Computed values

We ran r2SCAN on Y₂ScCuAl₃Ge₂ (Amm2) and found that its mean Bader basin volume V_Bader of Y is 15.7 Å3, its mean Bader basin volume V_Bader of Sc is 12.0 Å3, its mean Bader basin volume V_Bader of Cu is 22.9 Å3, its mean Bader basin volume V_Bader of Al is 14.6 Å3 and its mean Bader basin volume V_Bader of Ge is 29.5 Å3.
When KGaBr₄ (R3c) is calculated with r2SCAN+rVV10, the mean Bader basin volume V_Bader of K is 22.3 Å3, the mean Bader basin volume V_Bader of Ga is 12.4 Å3 and the mean Bader basin volume V_Bader of Br is 39.9 Å3.
We ran r2SCAN on ZrTaNbIr (F4̄3m) and found that its mean Bader basin volume V_Bader of Zr is 13.1 Å3, its mean Bader basin volume V_Bader of Ta is 15.9 Å3, its mean Bader basin volume V_Bader of Nb is 17.1 Å3 and its mean Bader basin volume V_Bader of Ir is 23.8 Å3.
When η-Mo3Fe3N (Fd-3m) is calculated with r2SCAN, the mean Bader basin volume V_Bader of Mo is 14.4 Å3, the mean Bader basin volume V_Bader of Fe is 11.5 Å3 and the mean Bader basin volume V_Bader of N is 8.7 Å3.
When C₁₁H₆Li₂N₆O (Ima2) is calculated with r2SCAN+rVV10, the mean Bader basin volume V_Bader of Li is 3.2 Å3, the mean Bader basin volume V_Bader of C is 10.3 Å3, the mean Bader basin volume V_Bader of O is 17.6 Å3, the mean Bader basin volume V_Bader of N is 22.8 Å3 and the mean Bader basin volume V_Bader of H is 6.7 Å3.
When PtAgZn₂ (Pmmm) is calculated with r2SCAN, the mean Bader basin volume V_Bader of Pt is 19.1 Å3, the mean Bader basin volume V_Bader of Ag is 17.1 Å3 and the mean Bader basin volume V_Bader of Zn is 11.6 Å3.
When Cs₄Mn₃SnBr₁₂ (Im3̄m) is calculated with r2SCAN+U+rVV10, the mean Bader basin volume V_Bader of Cs is 38.6 Å3, the mean Bader basin volume V_Bader of Mn is 12.3 Å3, the mean Bader basin volume V_Bader of Sn is 21.1 Å3 and the mean Bader basin volume V_Bader of Br is 37.0 Å3.
When Ni₅Zn₄In (P4/mmm) is calculated with r2SCAN, the mean Bader basin volume V_Bader of Ni is 12.4 Å3, the mean Bader basin volume V_Bader of Zn is 11.3 Å3 and the mean Bader basin volume V_Bader of In is 15.9 Å3.
When Ti6FeIn2 (Amm2) is calculated with r2SCAN, the mean Bader basin volume V_Bader of Ti is 13.7 Å3, the mean Bader basin volume V_Bader of Fe is 21.2 Å3 and the mean Bader basin volume V_Bader of In is 28.0 Å3.
We ran r2SCAN on Mg5In2Al (I4/mmm) and found that its mean Bader basin volume V_Bader of Mg is 9.3 Å3, its mean Bader basin volume V_Bader of In is 35.6 Å3 and its mean Bader basin volume V_Bader of Al is 56.3 Å3.
We ran r2SCAN on Sr₅Ag₄Zn (P4/mmm) and found that its mean Bader basin volume V_Bader of Sr is 21.6 Å3, its mean Bader basin volume V_Bader of Ag is 37.7 Å3 and its mean Bader basin volume V_Bader of Zn is 36.5 Å3.
We ran r2SCAN on Bi₆CdO₄(PO₄)₄ (P1̄) and found that its mean Bader basin volume V_Bader of Bi is 18.2 Å3, its mean Bader basin volume V_Bader of Cd is 14.3 Å3, its mean Bader basin volume V_Bader of P is 2.8 Å3 and its mean Bader basin volume V_Bader of O is 14.1 Å3.
When CaRh4Sb12 (Im-3) is calculated with r2SCAN, the mean Bader basin volume V_Bader of Ca is 15.8 Å3, the mean Bader basin volume V_Bader of Rh is 19.6 Å3 and the mean Bader basin volume V_Bader of Sb is 26.6 Å3.
When Ti₈Bi₉ (P4/nmm) is calculated with r2SCAN, the mean Bader basin volume V_Bader of Ti is 13.2 Å3 and the mean Bader basin volume V_Bader of Bi is 32.0 Å3.
We ran r2SCAN on LiCm₂OsO₆ (P2₁/c) and found that its mean Bader basin volume V_Bader of Li is 3.0 Å3, its average QTAIM atomic volume of Cm is 16.2 Å3, its mean Bader basin volume V_Bader of Os is 10.5 Å3 and its mean Bader basin volume V_Bader of O is 12.3 Å3.
We ran r2SCAN on BaPb₂Ti₂O₇ (R32) and found that its mean Bader basin volume V_Bader of Ba is 26.9 Å3, its mean Bader basin volume V_Bader of Pb is 28.1 Å3, its mean Bader basin volume V_Bader of Ti is 8.5 Å3 and its mean Bader basin volume V_Bader of O is 18.6 Å3.